First-principles data

Compound	Symmetry	Case	Functional	Surface energy [J/m²]
CsLuO2	I-42d	(111) surface plane	r²SCAN	0.95